{"compound": "rutile SnO2", "space_group": "P42/mnm", "system": "vacancy of Sn, net spin 0 μB at charge 0 and 1 μB at charge -1, in a metastable form at charge 0", "method": "r2SCAN", "remark": "the same atoms are lower as another defect; a lower electronic state was found; one vibration describes it poorly; from an extrapolated curve; such barriers missed their lab check, and real ones can be far lower", "height of the crossing point above the initial-state minimum in the configuration coordinate diagram, electron capture at q = 0 [eV]": 0.44}
{"compound": "hydroxylated wurtzite ZnO(0001), with 5.6 bridging OH per nm²", "system": "O atom (bonded to C; accepting an H bond from O) of intact adsorbed acetylacetone (enol), coverage 0.92 per nm²", "method": "r²SCAN ΔSCF on r²SCAN+rVV10 geometries", "remark": "the slab has an unscreened polarization field; at best metastable, as a reacted form is lower; a bond of the surface opens", "final-state relaxation term in BE(O 1s) − BE(substrate O 1s) [eV]": 0.79}
{"compound": "cubic hafnium(III) nitride (HfN)", "space_group": "Fm-3m, no. 225", "system": "freestanding 1.8-nm-thick (100)-oriented thin film, 8 atomic layers thick, [011] transport direction, T = 300 K", "method": "r2SCAN", "remark": "not checked against measurements", "ballistic electrical conductance per unit transverse length [G₀/nm]": 22.2, "ballistic conductance per unit cross-sectional area [×10¹⁵ S/m²]": 0.953, "specific ballistic conductance (G/A) divided by its bulk value": 0.825, "conductivity relative to bulk at the same constant relaxation time": 0.736}
{"compound": "mono-F-terminated Si(100)-(2×1) (one F bonded to each dimer atom)", "system": "etch step (*Si)SiF3 + Cl(g) → *Si• + SiClF3(g) (Cl• breaking the last Si-Si back bond; once the site has reacted with 2 F2), A = 1.18 nm² per surface cell", "method": "rev-vdW-DF2//r²SCAN+rVV10", "remark": "not checked against measurements; without the halogen atom's spin-orbit coupling", "E_ads before reaction (negative = bound) [eV]": -0.22, "E_rxn, isolated reactants to isolated products [eV]": -2.42}
{"compound": "amorphous multicomponent oxide with In, Ga and Zn cations in a mole ratio of 3:2:1", "system": "In atom (bonded to 5 O; to 6 O without the defect; 3.05 Å from the defect) at an O vacancy holding two H (charge 0; as two H on metals; the missing O was bonded to 2 In, 1 Ga and 1 Zn; nearest metals Zn at 1.7 Å, Ga at 2.0 Å, In at 2.8 Å, In at 2.8 Å and In at 3.2 Å)", "method": "LAK on r²SCAN geometries", "remark": "such values missed their lab check, which had only other elements; a learned potential made the glass; includes a lasting rearrangement of the glass", "¹¹⁵In quadrupole coupling C_Q (eQV_zz/h) [MHz]": 311}
{"compound": "surface-fluorinated (-111)-oriented monoclinic HfO₂ (fluorine areal density 18.3 nm⁻²)", "system": "C atom (bonded to H and 2 C; one of 4 alike) of intact adsorbed benzotriazole, θ = 0.76 nm⁻²", "method": "r²SCAN+rVV10", "remark": "the surface is metastable, as it has a lower form; a bond of the surface opens", "C-H bond distance [Å]": 1.08, "min. C-C bond distance [Å]": 1.38, "largest bond length d(C–C) [Å]": 1.40, "perpendicular height above the outermost heavy atom of the adsorbate-free substrate [Å]": 1.7}
{"compound": "cleavage of the Si–C bond in Si(OH)₃-CH₂Si(OH)₃ (model cluster for SiC or SiCO) by aqueous F⁻", "system": "extra explicit waters: 3, etchant: 1 M, mechanism: associative", "method": "PBE0-D3(BJ)/SMD//B3LYP-D4", "remark": "this method missed its lab check", "ΔGRC relative to isolated reactants (T = 25 °C) [kJ/mol]": 2.6, "Gibbs free energy of the first transition state (Si-F bond formation) relative to the separated reactants at 25 °C [kJ/mol]": 40.0, "free energy of the adduct intermediate relative to the isolated reactants at 25 °C [kJ/mol]": 38.3, "ΔG(isolated reactants → transition state 2) for Si–C cleavage accompanied by H transfer at 25 °C [kJ/mol]": 123.7, "relative free energy of the product complex (PC) at 25 °C, with the sum of the isolated reactants set to zero [kJ/mol]": -65.9}
{"compound": "RhCl₃ on Al/Rh-terminated RhAl(110) in the presence of preadsorbed CH₃ (7.9 × 10¹⁴ cm⁻²)", "system": "lateral cell area: 1.01 nm²", "method": "optB88-vdW//rev-vdW-DF2", "remark": "the same calculation in rev-vdW-DF2 missed its lab check on clean surfaces; an adsorbed state may be short-lived", "surface binding energy of the adsorbate, Eb (negative if bound) [eV]": -1.77}
{"compound": "ScBr₃* dissociation to ScBr₂* and Br* on the Al/Sc-terminated Al₃Sc(111) surface at a preadsorbed CH₃CH(CH₂)CH₃ coverage of 3.4 nm⁻²", "system": "lateral cell area: 1.16 nm²", "method": "RPBE//rev-vdW-DF2", "remark": "the barrier may be too high, as the path starts above the reactants' lowest state; the saddle has no imaginary mode on a rigid slab; the layer rearranges into a higher form than its reference, and a lower one may exist", "transition-state energy relative to that on the clean surface, both referenced to the gas phase [eV]": 2.82}
{"compound": "SiO₂/GaN system (polar GaN orientations)", "system": "Ga atom (bonded to 3 N at 1.87 to 1.89 Å; 6.6 Å from the defect's centre; 1.0 Å into the GaN from the interface at the Ga face (0001) of GaN) at an O vacancy with added H (charge +3; 1.6 Å into the amorphous SiO2 from the interface at the Ga face (0001) of GaN) in a stack", "method": "PBEsol ΔSCF on HSE06 geometries", "remark": "atoms' shifts narrowly missed their lab check; one small model of the interface; atoms move off their sites; the passivant doesn't stay bonded at the defect; a final state kept from drawing electrons into an empty level", "Ga 2p XPS peak shift towards higher binding energy from the mean peak position inside defect-free GaN [eV]": 1.78, "Ga 2p ΔBE (initial-state part, ref. mean BE inside GaN without the defect) [eV]": 1.77, "final-state contribution to the Ga 2p binding-energy shift relative to the mean line inside defect-free GaN [eV]": 0.01}
{"compound": "bond-breaking step (CH₃)₃CNH₂* → (CH₃)₃CNH* + H* on fluorine-precovered molybdenum (110), 10.7 F nm⁻²", "system": "lateral cell area: 1.12 nm²", "method": "RPBE//rev-vdW-DF2", "remark": "the layer rearranges into a higher form than its reference, and a lower one may exist; the layer has a lower arrangement that the search missed", "activation barrier relative to the adsorbed reactant [eV]": 1.36}
{"compound": "amorphous SiO2 with 4.1 OH per nm²", "system": "band of the bend of OH bonded to Si (mixed with the antisymmetric N-C stretch of CH3 bonded to N; rock of CH3 bonded to N; the higher in wavenumber of 2 such; 2 modes per cell) at the reacting site before the step O-H* + O-Hf(C5H5)(NMe2)2* → (O)2Hf(C5H5)(NMe2)* + HNMe2 (earlier: HfCp(NMe2)3 binds at O-H and loses NMe2 as HNMe2), 1.5 nm² cell", "method": "r²SCAN+rVV10", "remark": "such values missed their lab check in r2SCAN+rVV10; one small patch, and a learned potential made the glass", "lowest harmonic normal-mode frequency within the band [1/cm]": 1117, "highest harmonic frequency in the band [1/cm]": 1149}
{"compound": "zinc-blende ZnS(110) with 1 ML H₂S relative to surface Zn, 1/3 ML of it dissociated into SH and H", "system": "reaction S-H* + TiCl4 → S-TiCl3* + HCl (first ligand exchange), lateral cell area of 1.22 nm²", "method": "rev-vdW-DF2//r²SCAN+rVV10", "remark": "not checked against measurements; the reference surface relaxed to a lower form", "E_ads before reaction (negative = bound) [eV]": -0.53, "energy of reaction between isolated reactants and isolated products [eV]": 0.18, "E(separated products, best site found) − E(separated reactants) [eV]": -0.04, "reaction energy ΔE, separated reactants → adsorbed products (before desorption) [eV]": -0.15, "energy of desorption of the gaseous product [eV]": 0.33}
{"compound": "amorphous Ga-Zn oxide (Ga:Zn = 2:1)", "system": "Ga atom (with a share of the trapped electrons; neighbours O at 1.88, 1.91 and 2.04 Å; nearest metal Zn at 2.37 Å; 5.64 Å from the defect) at interstitial H (charge -1; as a hydroxyl; nearest metals Ga at 2.4 Å, Ga at 2.4 Å, Ga at 2.6 Å, Ga at 2.9 Å and Ga at 3.0 Å)", "method": "HSE06 ΔSCF on r²SCAN geometries", "remark": "not checked against measurements; a learned potential made the glass; metals trap two of the electrons; includes a lasting rearrangement of the glass; without the cell's charged background, about 0.2 eV higher per unit of positive charge", "Ga 2p core-level binding energy shift relative to the Ga average in the defect-free film [eV]": -0.71}
{"compound": "Mg and Ge co-doped wurtzite AlN (12.5% and 12.5% of cation sites, respectively)", "system": "zero stress, one Al₃₆Mg₆Ge₆N₄₈ SQS supercell, best unconstrained minimum-energy path found for switching 48 f.u.", "method": "r2SCAN", "remark": "not checked against measurements", "barrier height for polarization switching [meV per formula unit]": 77.8}
{"compound": "indium zinc oxide (amorphous, 1 In per 2 Zn)", "system": "In atom (neighbours O at 2.08, 2.10, 2.12, 2.14 and 2.35 Å; nearest metal Zn at 3.00 Å; 2.36 Å from the defect) at an O vacancy (charge +2; the missing O was bonded to 2 In and 2 Zn; nearest metals In at 2.4 Å, Zn at 2.5 Å, Zn at 2.7 Å, In at 2.8 Å and Zn at 2.9 Å)", "method": "LAK on r²SCAN geometries", "remark": "such values missed their lab check, which had only other elements; a learned potential made the glass; includes a lasting rearrangement of the glass", "¹¹⁵In quadrupole coupling C_Q (eQV_zz/h) [MHz]": 145, "quadrupolar asymmetry": 0.80}
{"compound": "gallium mononitride (GaN)", "system": "P–B complex (P_N–B_Ga), charge 0, Cs symmetry, local vibrational mode: the 6th highest of 7, in a phonon gap", "method": "r2SCAN", "angle between the c axis and the displacement of the defect B atom [deg]": 18}
{"compound": "cubic cobalt metal (Co)", "space_group": "Fm-3m, no. 225", "system": "pair of C atoms occupying interstitial sites, 108-site cell, pair separation 2.68 Å, 2 common host neighbours, 6 Co neighbours for each C", "method": "PBEsol on rescaled r²SCAN geometries", "remark": "not checked against measurements", "E_bind (> 0 attractive, < 0 repulsive) [eV]": -0.156}
{"compound": "initially bare Al(111), then modified (added F: 4.8 per nm²)", "system": "recoil ejection of AlF from the surface, kick along the outward normal to the group AlF as a whole with ligands that it shared with its neighbours, which has 8 Al-Al and 1 F-Al bonds to the surface and whose Al lies 4.36 Å below the highest atom, 0.83 nm² cell at 0 K", "method": "r²SCAN molecular dynamics", "remark": "this method missed its lab check on differences between elements' cohesive energies; it probably has to squeeze past another atom; the threshold for a recoil of one of its atoms alone could be quite different", "threshold recoil energy [eV]": 5.34, "recoil-threshold to frozen-atom-removal energy ratio": 1.05}
{"compound": "one Pb atom on free-standing monolayer 1H-NbS2 with two S vacancies, one in each face and as close as they can be", "system": "where it lands", "method": "rev-vdW-DF2", "net Bader charge of Pb [e]": 0.62, "local magnetic moment on the Pb atom from Hirshfeld partitioning [μ_B]": 0.00, "M_tot [μ_B]": 0.0, "d_min(Pb–S) [Å]": 2.92, "d_min(Pb–Nb) [Å]": 3.11}
{"compound": "clean a-Al₂O₃ surface", "system": "etch step CF3I(g) → CF3 (on 1 O) + I (on 1 Al), with the surface's O-Al and O-Al formed, and O-Al parted (CF3I breaking its C-I bond), 1.11 nm² slab model", "method": "transition-state theory on HSE06-D3(BJ)//r²SCAN+rVV10", "remark": "not checked against measurements; one patch of a glass that a learned potential made", "log base 10 of the number of barrier crossings per second per open site from the gas at 25 °C and 1 Torr": -15.6, "log base 10 of the number of barrier crossings per second per open site from the gas at 250 °C and 1 Torr": -8.3, "log base 10 of the number of barrier crossings per second per open site from the gas at 600 °C and 1 Torr": -4.2, "log base 10 of the per-second reaction rate constant of the adsorbed species at 25 °C": -13.4, "log base 10 of the per-second reaction rate constant of the adsorbed species at 250 °C": -2.3, "log base 10 of the per-second reaction rate constant of the adsorbed species at 600 °C": 3.7}
{"compound": "amorphous multicomponent oxide with In, Ga and Zn cations in a mole ratio of 2:3:1", "system": "O atom (bonded to 2 In and 1 Ga; 3.26 Å from the defect) at an O vacancy (charge +2; the missing O was bonded to 2 In and 2 Ga; nearest metals Ga at 2.2 Å, In at 2.4 Å, In at 2.5 Å, Ga at 3.0 Å and Ga at 3.3 Å)", "method": "HSE06 on r²SCAN geometries", "remark": "such values missed their lab check; a learned potential made the glass", "C_Q(¹⁷O) [MHz]": 5.09}
{"compound": "hydroxylated cubic bixbyite Y₂O₃(111) with 3.1 bridging OH groups per nm²", "system": "reaction O-H* + AlMe3 → O-AlMe2* + CH4 (first ligand exchange), lateral cell area of 1.94 nm²", "method": "rev-vdW-DF2//r²SCAN+rVV10", "remark": "r2SCAN+rVV10 missed its lab check on barriers; a lower path may exist", "activation barrier from the adsorbed state [eV]": 1.26, "TS energy vs. separated reactants [eV]": -1.13, "activation energy of the reverse reaction starting from the adsorbed products [eV]": 0.87}
{"compound": "the aqueous cleavage of the Sn-O bond of Sn(OH)3-OIn(OH)2(H2O) (a cluster model of an oxide of In, Ga, Zn or Sn, such as IGZO or ITO) by HF", "system": "3 further explicit waters, etchant at 1 mol/L, a path on which the metal first binds the new group", "method": "r²SCAN-D4/SMD//B3LYP-D4", "remark": "this method missed its lab check; includes the metal's uptake of water; the metal may hold too few waters; forms with a further bridge, which can be much lower, were left out", "ΔGRC relative to isolated reactants (T = 25 °C) [kJ/mol]": -109.9, "Gibbs free energy of the first transition state (Sn-F bond formation) relative to the separated reactants at 25 °C [kJ/mol]": -77.9, "relative free energy of the product complex (PC) at 25 °C, with the sum of the isolated reactants set to zero [kJ/mol]": -105.8}
{"compound": "aqueous equilibrium [MoO2(HPO4)(OH)(H2O)2]⁻ ⇌ [MoO3(HPO4)]²⁻ + 2 H2O + H⁺", "system": "ligand, in any protonation state: phosphate", "method": "ωB97M-V/SMD//B3LYP-D4 with no outer waters and a literature proton hydration energy", "remark": "this method missed its lab check; the method's mean absolute error on like measurements is 4.1 log units", "pKa value at 25 °C": 0.5, "standard Gibbs free energy change for the reaction at 25 °C [kJ/mol]": 2.9}
{"compound": "clean (111) surface of iridium", "system": "band of the O-C stretch of CH3 bonded to O (one mode per cell) at the reacting site before the step OMe* + H* → MeOH (earlier: MeOH dissociates at a bond to H), A_cell = 1.0 nm²", "method": "r²SCAN+rVV10", "d_avg of the bonds involved in the stretching mode [Å]": 1.392, "Cartesian force constant of the bonded pair projected onto the bond axis [eV/Å²]": 20.0}
{"compound": "gaseous Rh(CO)2(NO)", "system": "name: dicarbonyl(nitrosyl)rhodium", "method": "binary-encounter-Bethe (BEB) theory on G0W0 levels//ωB97X-D3(BJ)", "remark": "not checked against measurements", "total ionization cross section at an incident electron energy of 70 eV [Å²]": 15.3, "total ionization cross section at an incident electron energy of 100 eV [Å²]": 15.5, "total ionization cross section at an incident electron energy of 200 eV [Å²]": 13.1, "total ionization cross section at an incident electron energy of 500 eV [Å²]": 8.14, "total ionization cross section at an incident electron energy of 1000 eV [Å²]": 5.05}
{"compound": "gaseous Cu(nacnac)(SMe2)", "system": "name: (dimethyl sulfide)(N,N'-dimethyl-2,4-pentanediiminato)copper", "method": "binary-encounter-Bethe (BEB) theory on G0W0 levels//ωB97X-D3(BJ)", "remark": "not checked against measurements", "Maxwellian-averaged ionization rate coefficient at an electron temperature of 2 eV [m³/s]": 2.4e-15, "Maxwellian-averaged ionization rate coefficient at an electron temperature of 3 eV [m³/s]": 1.2e-14, "Maxwellian-averaged ionization rate coefficient at an electron temperature of 5 eV [m³/s]": 6.2e-14, "Maxwellian-averaged ionization rate coefficient at an electron temperature of 10 eV [m³/s]": 2.8e-13}
{"compound": "layered hexagonal GaN co-doped with 16.7 cat% Zn and 16.7 cat% Hf, held flat", "system": "in-plane lattice fixed to that of wurtzite (0001) at -2% biaxial strain, one Ga₃₂Zn₈Hf₈N₄₈ special quasirandom structure", "method": "r2SCAN", "remark": "not checked against measurements", "a-axis lattice parameter [Å]": 3.200, "c-axis lattice parameter [Å]": 5.333}
{"compound": "aluminium nitride (AlN)", "system": "H–Li complex (Hᵢ–Li_Al), charge 0, spin 1/2, about Cs symmetry, nucleus: H with 1 N at 1.01 Å and 1 Li at 1.83 Å, part of the defect, 2.77 Å from the atom with the most spin", "method": "HSE06", "A_iso(¹H) [MHz]": 0.96, "¹H anisotropic hyperfine constant b (A∥ = a + 2b) [MHz]": 3.57, "spin density integrated over the atom's Voronoi cell [electrons]": 0.004}
{"compound": "second transition state in the aqueous cleavage of the Si-C bond of Si(OH)2-CH2 in the ring Si(OH)2CH2(SiH2CH2)2 (a cluster model of SiC or SiCO) by HF2⁻", "system": "3 further explicit waters, etchant at 1 mol/L, associative path; at this point: Si-C breaks and 3 H transfers", "method": "ωB97M-V/SMD//B3LYP-D4", "WBI(Si–C_leaving)": 0.14, "intrinsic atomic orbital partial charge on the central silicon atom [e]": 1.84, "partial charge on the leaving carbon from intrinsic atomic orbital analysis [e]": -1.23}
{"compound": "Si-N bond scission by aqueous H₃PO₄ in Si(NH₂)₂(OH)-NHSiH₃ (a model cluster for Si3N4)", "system": "no further explicit waters, etchant at 1 mol/L, associative path", "method": "ωB97M-V/SMD//B3LYP-D4", "remark": "this method missed its lab check; probably overstates the barrier, as another protonated group would leave first; ωB97M-V's Si-N barriers are far below those from measured etch rates", "contribution of the gas-phase electronic energy to Δ‡G at T = 25 °C [kJ/mol]": 28.1, "continuum solvation contribution to the Gibbs energy of activation at 25 °C [kJ/mol]": 27.1, "zero-point energy contribution to the Gibbs free energy of activation at 25 °C [kJ/mol]": -12.8, "thermal enthalpy contribution to the Gibbs free energy of activation at 25 °C [kJ/mol]": 1.3, "-TΔS term in the Gibbs free energy barrier at 25 °C [kJ/mol]": -3.0}